Calculations on the gas-phase dissociative ionization e⁻ + Hf(NEtMe) → Hf⁺ + NEtMe + 2 e⁻ with r2SCAN-D4//ωB97X-D3(BJ) (remark: not checked against measurements; an atom's spin-orbit lowering may be too small) yield a thermodynamic threshold (T = 0 K) of 10.36 eV.
Calculations on the gas-phase dissociative ionization e⁻ + InMe(hfac) → In(hfac) + CH3⁺ + 2 e⁻ (hfac: hexafluoroacetylacetonato) with PBE0-D3(BJ)//ωB97X-D3(BJ) (remark: not checked against measurements) yield a thermodynamic threshold (T = 0 K) of 10.67 eV.
With PBE0-D3(BJ)//ωB97X-D3(BJ), we obtain for the gas-phase dissociative ionization e⁻ + ZnMe(nPr) → ZnMe⁺ + nPr + 2 e⁻ (remark: not checked against measurements) a thermodynamic threshold (T = 0 K) of 10.08 eV.
Calculations on the gas-phase dissociative ionization e⁻ + TiCp(OMe)2 → Ti(OMe)2⁺ + Cp + 2 e⁻ with B2GP-PLYP-D3(BJ)//ωB97X-D3(BJ) (remark: not checked against measurements) yield a thermodynamic threshold (T = 0 K) of 10.42 eV.
Calculations on the gas-phase dissociative ionization e⁻ + TiCl3(SMe) → TiCl2(SMe)⁺ (rearranged) + Cl + 2 e⁻ with CCSD(T)//ωB97X-D3(BJ) (remark: not checked against measurements; some of this molecule's thresholds have a large triples correction) yield a thermodynamic threshold (T = 0 K) of 12.17 eV.
Calculations on the gas-phase dissociative electron attachment e⁻ + GeH(OMe) → GeH⁻ + OCH3 with ωB97M-V//ωB97X-D3(BJ) (remark: not checked against measurements) yield a thermodynamic threshold (T = 0 K) of 2.66 eV.
Calculations on the gas-phase dissociative electron attachment e⁻ + SiH3(SMe) → SiH3 + SMe⁻ with CCSD(T)//ωB97X-D3(BJ) (remark: not checked against measurements) yield a thermodynamic threshold (T = 0 K) of 1.75 eV.
Calculations on dissociative electron attachment to gas-phase FeI(CO)3 yielding Fe(CO)3⁻ + I with ωB97M-V//ωB97X-D3(BJ) (remark: not checked against measurements; a ground state's spin is unsure) yield a thermodynamic threshold (T = 0 K) of 1.14 eV.
Calculations on the TiF2⁺ + NH3 + 2e⁻ channel in electron ionization of gas-phase TiF2(NH3) with B2GP-PLYP-D3(BJ)//ωB97X-D3(BJ) (remark: not checked against measurements) yield a thermodynamic threshold (T = 0 K) of 9.10 eV.
Calculations on the gas-phase dissociative ionization e⁻ + Hnacnac → CH3NHC(CH2)CHC(CH3)NCH3 + H⁺ + 2 e⁻ (parent molecule: N,N'-dimethyl-2,4-pentanediimine (enamine)) with r2SCAN-D4//ωB97X-D3(BJ) yield a thermodynamic threshold (T = 0 K) of 17.12 eV.
With PBE0-D3(BJ)//ωB97X-D3(BJ), we obtain for TiF3⁺ formation from gas-phase TiF3Cl (e⁻ + TiF3Cl → TiF3⁺ + Cl + 2e⁻) (remark: not checked against measurements) a thermodynamic threshold (T = 0 K) of 13.38 eV.
With CCSD(T)//ωB97X-D3(BJ), we obtain for the gas-phase dissociative electron attachment e⁻ + SiCpH2 → SiH2⁻ + Cp (remark: not checked against measurements) a thermodynamic threshold (T = 0 K) of 0.98 eV.
Calculations on the gas-phase dissociative ionization e⁻ + ZrMe → Zr⁺ + CH3 + 2 e⁻ with r2SCAN-D4//ωB97X-D3(BJ) (remark: not checked against measurements; a ground state's spin is unsure; an atom's spin-orbit lowering may be too small) yield a thermodynamic threshold (T = 0 K) of 9.01 eV.
With ωB97M-V//ωB97X-D3(BJ), we obtain for the gas-phase dissociative ionization e⁻ + Me2S2 → CH3SSCH2⁺ (rearranged) + H + 2 e⁻ (parent molecule: dimethyl disulfide) (remark: not checked against measurements) a thermodynamic threshold (T = 0 K) of 10.80 eV.
With r2SCAN-D4//ωB97X-D3(BJ), we obtain for the gas-phase dissociative electron attachment e⁻ + InMe(hfac) → InMe + hfac⁻ (hfac: hexafluoroacetylacetonato) (remark: not checked against measurements) a thermodynamic threshold (T = 0 K) of -1.11 eV.
With B2GP-PLYP-D3(BJ)//ωB97X-D3(BJ), we obtain for the gas-phase dissociative ionization e⁻ + CuCl(vtms) → Cu(vtms) + Cl⁺ + 2 e⁻ (vtms: vinyltrimethylsilane) (remark: not checked against measurements) a thermodynamic threshold (T = 0 K) of 18.08 eV.
Calculations on the gas-phase dissociative electron attachment e⁻ + CFBr2 → CFBr + Br⁻ with B2GP-PLYP-D3(BJ)//ωB97X-D3(BJ) (remark: not checked against measurements) yield a thermodynamic threshold (T = 0 K) of -1.27 eV.
Calculations on the gas-phase dissociative electron attachment e⁻ + SiH3(Me-amd) → SiH3⁻ + Me-amd (Me-amd: N,N'-dimethylacetamidinato) with PBE0-D3(BJ)//ωB97X-D3(BJ) (remark: not checked against measurements) yield a thermodynamic threshold (T = 0 K) of 2.40 eV.
With B2GP-PLYP-D3(BJ)//ωB97X-D3(BJ), we obtain for the appearance of Cl⁺ from gaseous GaCl(AsH3) under electron impact (co-products: Ga(AsH3) + 2 e⁻) (remark: not checked against measurements) a thermodynamic threshold (T = 0 K) of 17.58 eV.
With PBE0-D3(BJ)//ωB97X-D3(BJ), we obtain for dissociative electron attachment to gas-phase TaHCl3 yielding TaCl3⁻ + H (remark: not checked against measurements; a ground state's spin is unsure) a thermodynamic threshold (T = 0 K) of 1.38 eV.
Calculations on the electron-induced dipolar dissociation of gaseous RhOBr into O⁻ and RhBr⁺ with CCSD(T)//ωB97X-D3(BJ) (remark: not checked against measurements; some of this molecule's thresholds have a large triples correction) yield a thermodynamic threshold (T = 0 K) of 11.24 eV.
With PBE0-D3(BJ)//ωB97X-D3(BJ), we obtain for the gas-phase dissociative ionization e⁻ + Zr(NH2)2(NMe2) → Zr(NH2)(NMe2) + NH2⁺ + 2 e⁻ (remark: not checked against measurements; a ground state's spin is unsure) a thermodynamic threshold (T = 0 K) of 15.53 eV.
With r2SCAN-D4//ωB97X-D3(BJ), we obtain for the gas-phase ion-pair formation e⁻ + GaMe2(CF3) → GaMe(CF3)⁺ + CH3⁻ + e⁻ (remark: not checked against measurements) a thermodynamic threshold (T = 0 K) of 10.19 eV.
Calculations on the gas-phase dissociative ionization e⁻ + TMDSO → CH3SiHOSiH(CH3)2⁺ (rearranged) + CH3 + 2 e⁻ (parent molecule: 1,1,3,3-tetramethyldisiloxane) with CCSD(T)//ωB97X-D3(BJ) (remark: not checked against measurements) yield a thermodynamic threshold (T = 0 K) of 10.18 eV.